Computed values

Formula & Symmetry & Case & Method & εzz (z normal to the (001) plane) [%] \\
\hline
PtTiGe & P4/nmm & biaxial ε∥ = +0.75%, (001) plane & DFT (r2SCAN) & -0.727 \\
Pd6TiSc & P4/mmm & biaxial ε∥ = +1%, (001) plane & DFT (r2SCAN) & -1.289 \\
YLaO2Te & I4mm & biaxial ε∥ = -0.8%, (001) plane & hybrid DFT (HSE06) & 0.528 \\
Ta4Rh & I4/m & -1.5% biaxial strain in the (001) plane & DFT (r2SCAN) & 1.707 \\
AlNi2V & P4/mmm & biaxial ε∥ = -1%, (001) plane & DFT (r2SCAN) & 1.493 \\
Al4Co5 & I4/mmm & biaxial ε∥ = -4.5%, (001) plane & DFT (PBEsol) & 5.331 \\
InFe6Sb & P4/mmm & biaxial ε∥ = +3.6%, (001) plane & DFT (PBEsol) & -5.566 \\